DFT results

Crystal  Space group  System  Functional  Conduction-electron plasma energy [eV]
CrNa$_{2}$O$_{2}$  P-3m1  wavelength: 633, thickness: 10  r²SCAN, from the optical spectrum  3.47
Ho5CuBi3  P63/mcm  wavelength: 633, thickness: 10  r²SCAN, from the optical spectrum  2.24
CuMg$_{4}$Pd$_{3}$  Im-3m  -  r²SCAN, from the optical spectrum  6.61
Nd14Cu2P6S7  P63/mmc  -  r²SCAN, from the optical spectrum  3.32